Task: estimate the DFT (r2SCAN) result for an O atom (bonded to 2 In and 2 Zn; 3.28 Å from the defect) at an O vacancy (charge +2; the missing O was bonded to 1 Ga and 2 Zn; nearest metals Zn at 2.0 Å, Ga at 2.1 Å, Zn at 2.3 Å, In at 3.5 Å and Ga at 3.6 Å) in amorphous In-Ga-Zn oxide (In:Ga:Zn = 4:2:3) (remark: not checked against measurements; a learned potential made the glass; without the cell's charged background, about 0.2 eV higher per unit of positive charge; with the core hole its sign may differ).
Answer: O 1s BE shift (initial state only) vs. mean O BE of the defect-free film -0.11 eV and O 1s binding energy shift in the initial-state approximation, relative to the same atom without the defect 0.42 eV

Task: estimate the DFT (r2SCAN) result for an O atom (bonded to 2 In and 2 Zn; 2.92 Å from the defect) at interstitial H (charge +1; as a hydroxyl; nearest metals Zn at 2.4 Å, In at 2.5 Å, Zn at 2.6 Å, In at 2.6 Å and In at 2.7 Å) in In-Zn-O in the amorphous phase (In:Zn at. ratio 1:1) (remark: not checked against measurements; a learned potential made the glass; without the cell's charged background, about 0.2 eV higher per unit of positive charge; with the core hole its sign may differ).
Answer: O 1s BE shift (initial state only) vs. mean O BE of the defect-free film -0.06 eV and O 1s binding energy shift in the initial-state approximation, relative to the same atom without the defect -0.08 eV

Q: What does DFT (r2SCAN) give for an O atom (bonded to 1 In and 3 Zn; 2.83 Å from the defect) at an O vacancy holding two H (charge +2; as one H on metal and a hydroxyl; the missing O was bonded to 3 In; nearest metals In at 2.0 Å, In at 2.1 Å, In at 2.3 Å, Zn at 3.1 Å and In at 3.2 Å) in InGaZnO₄ with an amorphous structure (remark: not checked against measurements; a learned potential made the glass; without the cell's charged background, about 0.2 eV higher per unit of positive charge; with the core hole its sign may differ)?
A: The O 1s BE shift (initial state only) vs. mean O BE of the defect-free film is 0.13 eV and the O 1s binding energy shift in the initial-state approximation, relative to the same atom without the defect is -0.07 eV.

Task: estimate the DFT (r2SCAN) result for an O atom (bonded to 3 Ga; 2.12 Å from the defect) at an O vacancy (charge +2; the missing O was bonded to 1 In and 2 Ga; nearest metals In at 1.9 Å, Ga at 2.0 Å, Ga at 2.1 Å, In at 3.3 Å and In at 3.4 Å) in In-Ga-O in the amorphous phase (In:Ga at. ratio 1:2) (remark: not checked against measurements; a learned potential made the glass; includes a lasting rearrangement of the glass; without the cell's charged background, about 0.2 eV higher per unit of positive charge; with the core hole its sign may differ).
Answer: O 1s BE shift (initial state only) vs. mean O BE of the defect-free film -0.13 eV and O 1s binding energy shift in the initial-state approximation, relative to the same atom without the defect 0.65 eV

Task: estimate the DFT (r2SCAN) result for an O atom (bonded to 1 In and 2 Ga; 3.35 Å from the defect) at an O vacancy (charge 0; the missing O was bonded to 2 Ga and 1 Zn; nearest metals Zn at 1.5 Å, Ga at 1.6 Å, Ga at 2.3 Å, Ga at 2.5 Å and Ga at 3.4 Å) in amorphous In-Ga-Zn oxide (In:Ga:Zn = 2:1:1) (remark: not checked against measurements; a learned potential made the glass; with the core hole its sign may differ).
Answer: O 1s BE shift (initial state only) vs. mean O BE of the defect-free film -0.09 eV and O 1s binding energy shift in the initial-state approximation, relative to the same atom without the defect 0.08 eV

Q: What does DFT (r2SCAN) give for an O atom (bonded to 2 In and 3 Zn; 2.93 Å from the defect) at an O vacancy holding two H (charge +2; as one H on metal and a hydroxyl; the missing O was bonded to 3 In and 1 Zn; nearest metals In at 2.0 Å, In at 2.5 Å, In at 2.6 Å, Zn at 2.6 Å and In at 3.6 Å) in amorphous 5:1:3 indium-gallium-zinc oxide (remark: not checked against measurements; a learned potential made the glass; without the cell's charged background, about 0.2 eV higher per unit of positive charge; with the core hole its sign may differ)?
A: The O 1s BE shift (initial state only) vs. mean O BE of the defect-free film is 0.18 eV and the O 1s binding energy shift in the initial-state approximation, relative to the same atom without the defect is 0.41 eV.

Q: What does DFT (r2SCAN) give for an O atom (bonded to 2 In and 2 Zn; 1.88 Å from the defect) at interstitial H (charge +1; as a hydroxyl; nearest metals Zn at 2.4 Å, Ga at 2.5 Å, Zn at 2.7 Å, Zn at 2.7 Å and Zn at 2.7 Å) in amorphous 1:1:4 indium-gallium-zinc oxide (remark: not checked against measurements; a learned potential made the glass; includes a lasting rearrangement of the glass; without the cell's charged background, about 0.2 eV higher per unit of positive charge; with the core hole its sign may differ)?
A: The O 1s BE shift (initial state only) vs. mean O BE of the defect-free film is 0.22 eV and the O 1s binding energy shift in the initial-state approximation, relative to the same atom without the defect is 0.27 eV.

Task: estimate the DFT (r2SCAN) result for an O atom (bonded to 2 In and 2 Zn; 2.89 Å from the defect) at an O vacancy (charge 0; the missing O was bonded to 1 In and 2 Zn; nearest metals Zn at 1.6 Å, Zn at 1.7 Å, In at 1.9 Å, Zn at 3.0 Å and Zn at 3.0 Å) in amorphous In-Ga-Zn oxide (In:Ga:Zn = 1:3:6) (remark: not checked against measurements; a learned potential made the glass; with the core hole its sign may differ).
Answer: O 1s BE shift (initial state only) vs. mean O BE of the defect-free film -0.12 eV and O 1s binding energy shift in the initial-state approximation, relative to the same atom without the defect -0.01 eV

Q: What does DFT (r2SCAN) give for an O atom (neighbours In at 2.03 Å (which has 5 O), In at 2.21 Å (5 O), In at 2.29 Å (6 O), In at 2.29 Å (6 O); 2.66 Å from the defect) at an O vacancy holding one H (charge +1; as H on metal; the missing O was bonded to 4 In; nearest metals In at 1.9 Å, In at 2.2 Å, In at 2.3 Å, In at 2.5 Å and In at 3.7 Å) in amorphous In2O3 (remark: not checked against measurements; a learned potential made the glass; without the cell's charged background, about 0.2 eV higher per unit of positive charge; with the core hole its sign may differ)?
A: The O 1s BE shift (initial state only) vs. mean O BE of the defect-free film is 0.68 eV and the O 1s binding energy shift in the initial-state approximation, relative to the same atom without the defect is 0.38 eV.

Task: estimate the DFT (r2SCAN) result for an O atom (bonded to 3 In and 1 Ga; 3.87 Å from the defect) at interstitial H (charge -1; as H on metal; nearest metals In at 1.9 Å, In at 2.0 Å, In at 2.2 Å, Zn at 2.9 Å and Ga at 3.2 Å) in amorphous 2:2:1 indium-gallium-zinc oxide (remark: not checked against measurements; a learned potential made the glass; usually not the lowest form at this charge; without the cell's charged background, about 0.2 eV higher per unit of positive charge; with the core hole its sign may differ).
Answer: O 1s BE shift (initial state only) vs. mean O BE of the defect-free film -0.02 eV and O 1s binding energy shift in the initial-state approximation, relative to the same atom without the defect -0.11 eV

Q: What does DFT (r2SCAN) give for an O atom (bonded to 2 In and 2 Ga; 3.39 Å from the defect) at interstitial H (charge +1; as a hydroxyl; nearest metals In at 2.5 Å, In at 2.7 Å, In at 2.7 Å, Ga at 2.8 Å and Ga at 2.9 Å) in In-Ga-O in the amorphous phase (In:Ga at. ratio 3:1) (remark: not checked against measurements; a learned potential made the glass; includes a lasting rearrangement of the glass; without the cell's charged background, about 0.2 eV higher per unit of positive charge; with the core hole its sign may differ)?
A: The O 1s BE shift (initial state only) vs. mean O BE of the defect-free film is 0.47 eV and the O 1s binding energy shift in the initial-state approximation, relative to the same atom without the defect is 0.05 eV.

Q: What does DFT (r2SCAN) give for an O atom (bonded to 4 In; 2.70 Å from the defect) at interstitial H (charge -1; as a hydroxyl; nearest metals In at 2.4 Å, In at 2.5 Å, In at 2.5 Å, In at 2.6 Å and In at 3.1 Å) in amorphous 10:1:1 indium-gallium-zinc oxide (remark: not checked against measurements; a learned potential made the glass; it may ionize in a larger cell; metals trap two of the electrons, and in HSE06 such forms are almost never as stable as charge +1; includes a lasting rearrangement of the glass; without the cell's charged background, about 0.2 eV higher per unit of positive charge; with the core hole its sign may differ)?
A: The O 1s BE shift (initial state only) vs. mean O BE of the defect-free film is 0.18 eV and the O 1s binding energy shift in the initial-state approximation, relative to the same atom without the defect is 0.12 eV.

Task: estimate the DFT (r2SCAN) result for an O atom (neighbours Ga at 1.84 Å (which has 4 O), Ga at 1.89 Å (4 O), In at 2.23 Å (5 O); 2.31 Å from the defect) at interstitial H (charge -1; as H on metal; nearest metals Ga at 1.6 Å, In at 1.8 Å, Ga at 3.3 Å, In at 3.3 Å and In at 3.5 Å) in amorphous In-Ga oxide (In:Ga = 1:1) (remark: not checked against measurements; a learned potential made the glass; usually not the lowest form at this charge; includes a lasting rearrangement of the glass; without the cell's charged background, about 0.2 eV higher per unit of positive charge; with the core hole its sign may differ).
Answer: O 1s BE shift (initial state only) vs. mean O BE of the defect-free film -0.21 eV and O 1s binding energy shift in the initial-state approximation, relative to the same atom without the defect -0.60 eV

Task: estimate the DFT (r2SCAN) result for an O atom (bonded to 3 In and 1 Ga; 3.32 Å from the defect) at an O vacancy (charge 0; the missing O was bonded to 2 In and 1 Ga; nearest metals In at 1.8 Å, In at 2.3 Å, Ga at 2.6 Å, Ga at 3.0 Å and Ga at 3.3 Å) in amorphous 3:2:1 indium-gallium-zinc oxide (remark: not checked against measurements; a learned potential made the glass; it may ionize in a larger cell; with the core hole its sign may differ).
Answer: O 1s BE shift (initial state only) vs. mean O BE of the defect-free film 0.08 eV and O 1s binding energy shift in the initial-state approximation, relative to the same atom without the defect -0.07 eV

Q: What does DFT (r2SCAN) give for an O atom (bonded to 3 Ga; 2.91 Å from the defect) at an O vacancy holding one H (charge -1; as H on metal; the missing O was bonded to 3 Ga; nearest metals Ga at 1.7 Å, Ga at 1.8 Å, Ga at 2.5 Å, Ga at 3.0 Å and Ga at 3.7 Å) in Ga₂O₃ with an amorphous structure (remark: not checked against measurements; a learned potential made the glass; metals trap two of the electrons, and in HSE06 such forms are almost never as stable as charge +1; without the cell's charged background, about 0.2 eV higher per unit of positive charge; with the core hole its sign may differ)?
A: The O 1s BE shift (initial state only) vs. mean O BE of the defect-free film is 0.51 eV and the O 1s binding energy shift in the initial-state approximation, relative to the same atom without the defect is -0.32 eV.

Q: What does DFT (r2SCAN) give for an O atom (bonded to 2 Ga and 2 Zn; 2.80 Å from the defect) at interstitial H (charge +1; as a hydroxyl; nearest metals Zn at 2.3 Å, In at 2.3 Å, Zn at 2.4 Å, Ga at 2.7 Å and Zn at 3.0 Å) in amorphous 2:1:3 indium-gallium-zinc oxide (remark: not checked against measurements; a learned potential made the glass; without the cell's charged background, about 0.2 eV higher per unit of positive charge; with the core hole its sign may differ)?
A: The O 1s BE shift (initial state only) vs. mean O BE of the defect-free film is 0.82 eV and the O 1s binding energy shift in the initial-state approximation, relative to the same atom without the defect is 0.25 eV.